decomposition of surface-bound MoOF₃ to surface-bound MoF₃ and oxygen adatom on Mo(321) / optB88-vdW//rev-vdW-DF2 (remark: the same calculation in rev-vdW-DF2 missed its lab check) / energy barrier for the surface reaction from the adsorbed initial state: 0.62 eV
decomposition of surface-bound CCHCCHCHO to surface-bound CCHCCHCO and hydrogen adatom on Ru(0001) / optB88-vdW//rev-vdW-DF2 (remark: the same calculation in rev-vdW-DF2 missed its lab check) / energy barrier for the surface reaction from the adsorbed initial state: 0.27 eV